{"formula": "wolframite-type MgWO4 (010)", "sg": "P2/c, monoclinic", "case": "11.5 Å slab", "xc": "DFT-PBE", "γ_surf [J/m²]": 0.45}
{"formula": "tetragonal ordered Sc0.8In0.2N (110)", "sg": "I4/mmm, tetragonal", "case": "9.0 Å slab", "xc": "DFT (r2SCAN)", "γ_surf [J/m²]": 1.25}
{"formula": "trigonal ZnSiN2 (11-20)", "sg": "P3m1, trigonal", "case": "4.6 Å slab", "xc": "optB88-vdW", "γ_surf [J/m²]": 1.50}
{"formula": "tetragonal Ti2CoAl3 (110)", "sg": "P4mm, tetragonal", "case": "4.1 Å slab", "xc": "DFT-PBEsol", "γ_surf [J/m²]": 1.75}
{"formula": "cubic PdMg3 (111)", "sg": "Pm-3m, cubic", "case": "4.8 Å slab", "xc": "DFT (LDA)", "remark": "doubtful: it includes the strain energy of another functional's geometry", "γ_surf [J/m²]": 1.06}
{"formula": "tetragonal TaAs (100)", "sg": "I41md, tetragonal", "case": "5.2 Å slab", "xc": "DFT (r2SCAN)", "γ_surf [J/m²]": 2.45}
{"formula": "NiAl3", "sg": "R-3m", "case": "(11-20) surface, 8.5 Å film", "xc": "PET-OMat-S (machine-learned potential)", "γ_surf [J/m²]": 1.22}
{"formula": "trigonal BeZn2S2Se (11-20)", "sg": "P3m1, trigonal", "case": "5.6 Å slab", "xc": "WC", "remark": "doubtful: it includes the strain energy of another functional's geometry", "γ_surf [J/m²]": 0.60}
{"formula": "orthorhombic IrSi (001)", "case": "12.5 Å slab", "xc": "DFT-PBEsol", "γ_surf [J/m²]": 2.49}
{"formula": "hcp Ni (0001)", "sg": "P63/mmc, hexagonal", "case": "4.0 Å slab", "xc": "DFT (r2SCAN)", "remark": "doubtful: it includes the strain energy of another functional's geometry", "γ_surf [J/m²]": 1.98, "expt.": "Ni (phase not stated): mean surface energy 1.81 J/m² (at melting point)"}
{"formula": "monoclinic CoNiSi2 (001)", "sg": "P21, monoclinic", "case": "8.9 Å slab", "xc": "SevenNet-0 (machine-learned potential)", "γ_surf [J/m²]": 0.93}
{"formula": "rocksalt LuS (110)", "case": "9.4 Å slab", "xc": "PBE+D3(BJ)", "γ_surf [J/m²]": 1.50}
{"formula": "TiMoN2", "sg": "P-3m1", "case": "(10-10) surface, 4.9 Å film", "xc": "DFT-PBE", "remark": "doubtful: it includes the strain energy of another functional's geometry", "γ_surf [J/m²]": 1.99}
{"formula": "BaAg2As2", "sg": "I4/mmm", "case": "(100) surface, 6.7 Å film", "xc": "DFT-PBEsol", "γ_surf [J/m²]": 0.81}
{"formula": "WMoSi4", "sg": "Cmmm", "case": "(100) surface, 11.4 Å film", "xc": "DFT (r2SCAN)", "γ_surf [J/m²]": 2.38}
{"formula": "cubic CsCl (110)", "sg": "Pm-3m, cubic", "case": "11.2 Å slab", "xc": "DFT (LDA)", "γ_surf [J/m²]": 0.24}
{"formula": "monoclinic NaOH (010)", "sg": "P21/m, monoclinic", "case": "5.1 Å slab", "xc": "DFT (r2SCAN)", "remark": "doubtful: it includes the strain energy of another functional's geometry", "γ_surf [J/m²]": 0.57}
{"formula": "hexagonal ScCu2N2I (11-20)", "sg": "P-6m2, hexagonal", "case": "8.1 Å slab", "xc": "DFT (LDA)", "remark": "doubtful: it includes the strain energy of another functional's geometry", "γ_surf [J/m²]": 0.75}
{"formula": "FeB-type HfSi", "sg": "Pnma", "case": "(001) surface, 10.3 Å film", "xc": "PET-OMat-S (machine-learned potential)", "γ_surf [J/m²]": 2.21}
{"formula": "ZrO2", "sg": "P42/nmc", "case": "(100) surface, 9.1 Å film", "xc": "MACE-MPA-0 (machine-learned potential)", "γ_surf [J/m²]": 1.26, "expt.": "ZrO2 (tetragonal, P42/nmc): mean surface energy 0.9 J/m² (powder, nanostructure, surface enthalpy, nanocrystalline, area from XRD crystallite size, oxide melt solution calorimetry)"}
{"formula": "tetragonal TeSe (001)", "sg": "P4/mmm, tetragonal", "case": "9.4 Å slab", "xc": "MS2", "remark": "doubtful: it includes the strain energy of another functional's geometry", "γ_surf [J/m²]": 0.15}
{"formula": "KScO2", "sg": "R-3m", "case": "(11-20) surface, 6.4 Å film", "xc": "SevenNet-l3i5 (machine-learned potential)", "γ_surf [J/m²]": 0.77}
{"formula": "Ru (0001)", "case": "6.4 Å slab", "xc": "DFT-PBEsol", "remark": "doubtful: it includes the strain energy of another functional's geometry", "γ_surf [J/m²]": 3.01}
{"formula": "orthorhombic TiW (010)", "sg": "Cmmm, orthorhombic", "case": "6.8 Å slab", "xc": "DFT (r2SCAN)", "γ_surf [J/m²]": 2.68}